Calculated properties

formula	space group	functional	enthalpy of formation [eV per atom]
YZn12	I4/mmm	r2SCAN+rVV10	-0.22
orthorhombic SrPtH4	Immm, orthorhombic	r2SCAN meta-GGA	-0.62
cubic LiPt2Ga	Fm-3m, cubic	DFT (PBE)	-0.71
trigonal NaLiZrF6	P-31m, trigonal	r2SCAN meta-GGA	-3.65
rhombohedral ErSI	R-3m, rhombohedral	r2SCAN+rVV10	-2.04
rhombohedral Ba2NdSbO6	R-3, rhombohedral	r2SCAN meta-GGA	-2.86
tetragonal LiGaGeSe4	I-4, tetragonal	r2SCAN+rVV10	-0.69
orthorhombic HfReOs	Imma, orthorhombic	r2SCAN meta-GGA	-0.40
triclinic Ca2BeSi3N6	P1, triclinic	r2SCAN meta-GGA	-1.42
rhombohedral Ac2H	R3m, rhombohedral	r2SCAN+rVV10	-0.29
rhombohedral BiAuS2	R-3m, rhombohedral	r2SCAN+D4	-0.24
hexagonal YAuIn	P-62m, hexagonal	r2SCAN meta-GGA	-0.87